a-InGaZnO$_{4}$ obtained at a quenching rate of 270 K ps⁻¹, In atom (neighbours O at 2.06, 2.09, 2.13, 2.15 and 2.25 Å; nearest metal Ga at 3.01 Å), defect-free, melt-quenched sample 5 | LAK ΔSCF on r2SCAN geometries (remark: not checked against measurements; a learned potential made the glass) | core-electron binding energy shift ΔCEBE of In 3d from the In mean in the defect-free film: 0.08 eV
the intermediate in the aqueous cleavage of the Ga-As bond of Ga(OH)2(H2O)-AsH2 (a cluster model of GaAs) by OH⁻, 4 further explicit waters, etchant at 1 mol/L, hydrolysis; at this point: with the bond broken and no new group other than water on the metal | B3LYP-D4/C-PCM | Ga–As_LG distance (LG: leaving group): 4.134 Å
NiSi$_{2}$ [#225], free-standing 0.62 nm thick (111) film, 6 atomic layers thick, terminated on each side by Si 0.78 Å above the next Ni plane before relaxation, ordered top-side H adsorption at 8×10¹⁴ atoms/cm², [10-1] transport at 300 K | PBEsol on rescaled r2SCAN geometries (remark: not checked against measurements; for the clean film: a slightly lower magnetic state may exist) | ballistic conductance ratio G/G$_{clean}$ (same crystallographic direction): 0.925
RhAl [#221], free-standing 1.05 nm thick (110) film, 5 layers of atoms, upper face decorated with ordered nitrogen adatoms at an areal density of 8 nm⁻² | r2SCAN (remark: not checked against measurements; magnetic here, unlike the bulk, perhaps spuriously; the adsorbed layer is unstable against desorbing as molecules) | E$_{ads}$ per N atom (vs. ½ N$_{2}$, negative = exothermic, ZPE excluded): 0.62 eV
dried amorphous SiO$_{2}$ substrate with exposed, strained silicon sites and 1.4 × 10¹⁴ free OH groups per cm², surface Si atom (bonded to 4 O, and to O of the adsorbate; 1.5 Å below the adsorbate-free surface's top heavy atom) beside intact adsorbed tBuCOOH, adsorption density 0.69 nm⁻² | r2SCAN+rVV10 (remark: one small patch, and a learned potential made the glass; the surface is metastable, as it has a lower form; at best metastable, as a reacted form is lower) | shortest Si–O bond length: 1.70 Å | Si-O bond length (max): 1.81 Å | Si–O bond length to the adsorbate: 1.78 Å
H-terminated Si(100)-(2×1) (initially one H per dimer atom) with 0.8 H atoms per nm² replaced by Br, recoil ejection of Br from the surface, momentum imparted along the outward normal to the topmost atom, Br, held to the surface by 1 Br-Si bond, 1.18 nm² surface cell at 0 K | r2SCAN (remark: this method missed its lab check on differences between elements' cohesive energies) | vertical dissociation energy for removing a neutral bromine atom at fixed geometry: 3.67 eV
monoclinic P21/c Hf$_{0.5}$Zr$_{0.5}$O$_{2}$ with 18.8% cation-site Er doping and 4.69% of O sites vacant for charge compensation, zero pressure, one Hf$_{13}$Zr$_{13}$Er$_{6}$O$_{61}$ SQS | r2SCAN | ⟨ε^S⟩, static relative permittivity: 17.9 | lowest eigenvalue of the clamped static dielectric tensor: 15.8 | intermediate principal value of the clamped static dielectric tensor: 18.4 | highest principal static relative permittivity at constant strain: 19.4
h-BN-like Ga$_{0.75}$Sc$_{0.25}$N with 12.5% Y substitution on the cation sublattice, layers constrained to be planar, zero pressure, one Ga$_{30}$Sc$_{12}$Y$_{6}$N$_{48}$ SQS | r2SCAN (remark: not checked against measurements) | a lattice parameter: 3.502 Å | unit-cell parameter c: 4.659 Å